rhodium segregated at the Cu(111)∥Ru(0001) coincidence interface, one impurity atom per 0.72 nm², near-coincidence match of 13:12 surface cells, in-plane rotation 16.1°, misfit accommodated by straining the ruthenium -2.7% and -2.7%
functional: r2SCAN meta-GGA
remark: not checked against measurements; an idealized interface, with no sites tried inside the Ru; the conductor would break within itself first
ΔE_seg at the Ru fracture surface, referenced to the substitutional solute in bulk Cu (< 0 favors segregation): 0.95 eV

polar Pca2₁ phase of HfO2 with 12.5 cat.% Y and compensating vacancies on 3.12% of O sites, (111) epitaxial film, biaxial strain of +2%, alloy modelled by one Hf28Y4O62 SQS, spatially uniform switching via a tetragonal structure
functional: r2SCAN+rVV10
remark: this method missed its lab check; real films switch at far lower fields
intrinsic coercive field for forward switching, from the steepest slope of the energy path: 5.7 MV/cm
intrinsic Ec from the steepest slope of the path (backward): 2.5 MV/cm

amorphous In-Ga oxide (In:Ga = 1:2), In atom (bonded to 6 O; 2.80 Å from the defect) at interstitial H (charge +1; as a hydroxyl; nearest metals Ga at 2.4 Å, Ga at 2.5 Å, In at 2.5 Å, Ga at 2.6 Å and In at 2.8 Å)
functional: r2SCAN meta-GGA
remark: such values missed their lab check, which had only other elements; a learned potential made the glass
¹¹⁵In NQCC (C_Q): 235 MHz
EFG asymmetry parameter η: 0.45

otherwise H-covered AlN(0001), reaction C2H5* → H* + C2H4(g) (β-hydride elimination; the group's β H atom goes to a surface Al atom that is two bonds from its site) at two neighbouring top atoms (Al-C2H5 and Al-H), H on three top atoms in four, 1.00 nm² cell
functional: HSE06-D3(BJ)//r2SCAN+rVV10
remark: not checked against measurements
reaction energy with products at infinite separation: 2.24 eV
surface reaction energy excluding product desorption: 1.03 eV
E_des (product): 1.21 eV